{"compound": "baddeleyite-type HfO2", "system": "native O interstitial, charge +1, spin 1/2, about C1 symmetry, nucleus: Hf with 7 O at 2.04 to 2.29 Å, 3.58 Å from the atom with the most spin", "method": "r2SCAN on HSE06 geometries", "remark": "the isotropic part lacks core polarization", "isotropic hyperfine coupling constant of ¹⁷⁷Hf [MHz]": -5.68, "¹⁷⁷Hf dipolar HFC A_dip (A∥ = A_iso + 2A_dip) [MHz]": -0.06}